Simulation summary

Task: estimate the scalar-relativistic LDA result for the isolated neutral Cr–W diatomic system (lowest state found, impact parameter b = 0, vs. E_cm) (remark: not checked against measurements; lacks spin-orbit coupling, which matters here).
Answer: distance of closest approach (at 1 eV) 1.474 Å, distance of closest approach (at 3 eV) 1.438 Å, distance of closest approach (at 10 eV) 1.352 Å, distance of closest approach (at 30 eV) 1.220 Å and distance of closest approach (at 100 eV) 1.026 Å

Task: estimate the scalar-relativistic CCSD(T) result for the isolated neutral P–Mo diatomic system (lowest state found, impact parameter b = 0, vs. E_cm) (remark: not checked against measurements).
Answer: distance of closest approach (at 1 eV) 1.688 Å, distance of closest approach (at 3 eV) 1.624 Å, distance of closest approach (at 10 eV) 1.480 Å, distance of closest approach (at 30 eV) 1.279 Å, distance of closest approach (at 300 eV) 0.775 Å and distance of closest approach (at 1000 eV) 0.529 Å